{"formula": "third activated complex of the reaction in which an aqueous HF2⁻ ion breaks the germanium–silicon bond of the SiGe model compound Ge(OH)F2-SiH3", "case": "3 further explicit waters, etchant at 1 mol/L, associative path; at this point: Ge-Si breaks and H transfer", "xc": "B3LYP-D4/C-PCM", "distance between the central Ge and the leaving Si [Å]": 3.218, "absolute value of the imaginary frequency [cm⁻¹]": 844}
{"formula": "GeH3-SiH3 cluster (model of SiGe) at the intermediate of its aqueous Ge-Si bond cleavage by water with help from NH3", "case": "3 further explicit waters, etchant at 1 mol/L, direct path with no adduct; at this point: with the bond broken and a new group on the center", "xc": "B3LYP-D4/C-PCM", "distance between the central Ge and the leaving Si [Å]": 4.464, "new Ge–O bond length [Å]": 1.829, "bond angle between the newly attached and departing groups [degrees]": 40}
{"formula": "the second transition state in the aqueous cleavage of the Ge-Si bond of GeH2-Si on an edge of a ten-atom cage cut from silicon and capped with H, as on a (100) face, with Si elsewhere (a cluster model of SiGe) by F⁻", "case": "3 further explicit waters, etchant at 1 mol/L, direct path with no adduct; at this point: Ge-F breaks and H transfer", "xc": "B3LYP-D4/C-PCM", "distance between the central Ge and the leaving Si [Å]": 4.213, "absolute value of the imaginary frequency [cm⁻¹]": 1159}